* wurtzite GaN, P_N-Mn_Ga, charge +1, spin 3/2, about Cs symmetry, nucleus: Mn with 3 N at 1.88 to 1.89 Å and 1 P at 2.21 Å, part of the defect and with the most spin: r²SCAN on HSE06 geometries (remark: not checked against measurements) C_Q(⁵⁵Mn) -77.3 MHz
* zircon-type HfSiO4, Mn_Hf defect, charge -2, spin 5/2, about D2d symmetry, nucleus: Mn with 8 O at 2.17 to 2.42 Å, part of the defect and with the most spin: DD-PBE0 on HSE06 geometries (remark: not checked against measurements) C_Q(⁵⁵Mn) 32.3 MHz
* monoclinic ZrO2 (P21/c), Mn on Zr's site, charge 0, spin 3/2, about C1 symmetry, nucleus: Mn with 6 O at 1.84 to 2.16 Å, part of the defect and with the most spin: DFT-HSE06 (remark: not checked against measurements) C_Q(⁵⁵Mn) -16.5 MHz, electric field gradient asymmetry parameter 0.86